DFT results

formula  space group  case  theory  remark  result
RbCu3SSe  P3m1  -  DFT (r2SCAN)  -  static dielectric constant 7
ordered Hg0.75Zn0.25Se  I-42m  -  SevenNet-0 (machine-learned potential)  -  volume 29 Å³ per atom
FeSi-type PdAl  -  +2% biaxial strain in the (001) plane  HSEsol  -  volume 14 Å³ per atom
ScHfMo4  F-43m  at 5 GPa  hybrid DFT (HSE06)  without LO-TO splitting  highest zone-center phonon frequency 336 cm⁻¹
chalcopyrite CuGaS2  -  -1% uniaxial strain along [110]  hybrid DFT (HSE06)  -  lowest optical phonon at the zone centre (negative if imaginary) 80.40 cm⁻¹
LiSrCuCl6  P312  -  r2SCAN+D4  -  volume 24 Å³ per atom
BaZnGa2Al  I-4m2  -  MS2  doubtful: it includes the strain energy of another functional's geometry  formation energy -0.4 eV per atom
ordered GaP0.75Sb0.25  R3m  -  DFT (PBEsol)  -  lowest optical phonon at the zone centre (negative if imaginary) 43.74 cm⁻¹; mean lattice thermal conductivity at 300 K 20.52 W/(m K); lattice thermal conductivity across the c axis at 300 K 24.85 W/(m K); mean lattice thermal conductivity at 300 K with a single isotope of each element 21.25 W/(m K)